Computed values

| compound | space group | case | method | remark | result |
|---|---|---|---|---|---|
| 4H-SiC | P63mc | F on C's site next to a vacancy of Si, 4H polytype, charge 0, spin 1/2, on the hexagonal site of C and the quasi-cubic site of Si, about C1 symmetry, nucleus: F with 2 Si at 1.89 to 1.94 Å, part of the defect, 3.48 Å from the atom with the most spin | r2SCAN on HSE06 geometries | in a test radical the isotropic part was over 25% off the all-electron value | a$_{iso}$(¹⁹F) -8.86 MHz; ¹⁹F axial hyperfine parameter (A∥ − a$_{iso}$)/2 1.27 MHz |
| monoclinic HfO2 | P21/c | F on O's site next to N on O's site, charge +1, spin 1/2, on the O site with 3 Hf at a mean 2.08 Å and the O site with 3 Hf at a mean 2.08 Å, about C1 symmetry, nucleus: F with 3 Hf at 2.17 to 2.28 Å and 1 O at 2.48 Å, part of the defect, 2.76 Å from the atom with the most spin | PBEsol on HSE06 geometries | this charge is never the stable one; in a test radical the isotropic part was over 25% off the all-electron value | a$_{iso}$(¹⁹F) 15.0 MHz; ¹⁹F axial hyperfine parameter (A∥ − a$_{iso}$)/2 13.1 MHz |
| Si | - | complex formed by a F interstitial defect and Au at a substitutional site, charge 0, spin 1, about Cs symmetry, nucleus: F with 1 Si at 1.62 Å, part of the defect, 3.01 Å from the atom with the most spin | DFT-HSE06 | the ground state is unsure; in a test radical the isotropic part was over 25% off the all-electron value | a$_{iso}$(¹⁹F) -8.99 MHz; ¹⁹F axial hyperfine parameter (A∥ − a$_{iso}$)/2 -1.84 MHz |
| InGaZnO$_{4}$ | P2/m | complex formed by a F interstitial defect and a F dopant on an O site, Ga and Zn ordered in rows, charge +2, spin 1, on the O site with 2 Ga and 2 Zn at a mean 1.99 Å, about C1 symmetry, nucleus: F with 1 Ga at 1.84 Å, part of the defect, 5.86 Å from the atom with the most spin | PBEsol on HSE06 geometries | the defect's images may have set the spin's place; in a test radical the isotropic part was over 25% off the all-electron value | a$_{iso}$(¹⁹F) -0.27 MHz; ¹⁹F axial hyperfine parameter (A∥ − a$_{iso}$)/2 -1.21 MHz |
| α-quartz SiO$_{2}$ | - | complex formed by a P dopant on a Si site and a F dopant on an O site, charge +1, spin 1/2, about C1 symmetry, nucleus: F with 1 Si at 1.59 Å, part of the defect, 2.87 Å from the atom with the most spin | DFT-HSE06 | this charge is never the stable one; in a test radical the isotropic part was over 25% off the all-electron value | a$_{iso}$(¹⁹F) 14.1 MHz; ¹⁹F axial hyperfine parameter (A∥ − a$_{iso}$)/2 2.43 MHz |
| α-Al2O3 | R-3c | F on O's site next to interstitial H, charge -1, spin 1/2, about C1 symmetry, nucleus: F with 2 Al at 1.82 to 1.95 Å and 1 H at 2.00 Å, part of the defect, 2.87 Å from the atom with the most spin | r2SCAN on HSE06 geometries | this charge is never the stable one; in a test radical the isotropic part was over 25% off the all-electron value | a$_{iso}$(¹⁹F) 349 MHz; ¹⁹F axial hyperfine parameter (A∥ − a$_{iso}$)/2 88.4 MHz |
| β-Ga2O3 | C2/m | C on O's site next to F on O's site, charge 0, spin 1/2, on the O site with 3 Ga at a mean 1.91 Å and the O site with 3 Ga at a mean 1.87 Å, about C1 symmetry, nucleus: F with 2 Ga at 1.89 to 2.14 Å, part of the defect, 2.99 Å from the atom with the most spin | DD-PBE0 on HSE06 geometries | this charge is never the stable one | a$_{iso}$(¹⁹F) 12.9 MHz; ¹⁹F axial hyperfine parameter (A∥ − a$_{iso}$)/2 7.71 MHz; Voronoi spin population of the atom 0.005 electrons |
| c-In$_{2}$O$_{3}$ | - | complex formed by a H interstitial defect and a F interstitial defect, charge +1, spin 1/2, about C1 symmetry, nucleus: F with 3 In at 2.14 to 2.40 Å and 1 O at 2.43 Å, part of the defect, 4.72 Å from the atom with the most spin | DFT-HSE06 | the defect's images may have set the spin's place; in a test radical the isotropic part was over 25% off the all-electron value | a$_{iso}$(¹⁹F) 14.4 MHz; ¹⁹F axial hyperfine parameter (A∥ − a$_{iso}$)/2 47.2 MHz |
| Si2N2O | Cmc21 | F on O's site next to a vacancy of Si, charge -1, spin 1, about C1 symmetry, nucleus: F with 1 Si at 1.58 Å, part of the defect, 3.01 Å from the atom with the most spin | PBEsol on HSE06 geometries | in a test radical the isotropic part was over 25% off the all-electron value | a$_{iso}$(¹⁹F) -7.74 MHz; ¹⁹F axial hyperfine parameter (A∥ − a$_{iso}$)/2 1.30 MHz |
| monoclinic ZrO$_{2}$ | - | F dopant on an O site, charge 0, spin 1/2, on the O site with 3 Zr at a mean 2.09 Å, about C1 symmetry, nucleus: F with 3 Zr at 2.19 to 2.28 Å and 1 O at 2.49 Å, part of the defect, 2.22 Å from the atom with the most spin | PBEsol on HSE06 geometries | in a test radical the isotropic part was over 25% off the all-electron value | a$_{iso}$(¹⁹F) 1.79 MHz; ¹⁹F axial hyperfine parameter (A∥ − a$_{iso}$)/2 6.08 MHz |
| rutile GeO$_{2}$ | - | complex formed by a Ge monovacancy and a F dopant on an O site, charge -2, spin 1/2, about Cs symmetry, nucleus: F with 2 Ge at 1.90 to 1.91 Å, part of the defect, 3.97 Å from the atom with the most spin | PBEsol on HSE06 geometries | in a test radical the isotropic part was over 25% off the all-electron value | a$_{iso}$(¹⁹F) -1.40 MHz; ¹⁹F axial hyperfine parameter (A∥ − a$_{iso}$)/2 0.56 MHz |
| cubic diamond (C) | - | F at a substitutional site, charge -1, spin 1, about C3v symmetry, nucleus: F with 1 C at 1.33 Å, part of the defect, 2.02 Å from the atom with the most spin | r2SCAN on HSE06 geometries | in a test radical the isotropic part was over 25% off the all-electron value | a$_{iso}$(¹⁹F) 17.5 MHz; ¹⁹F axial hyperfine parameter (A∥ − a$_{iso}$)/2 -45.8 MHz |